DFT results

formula  space group  system  theory  magnetic moment [μB/atom]
In₂VO₅  Cmcm, #63  (001) surface plane, 5.1 Å film  MVS  0.12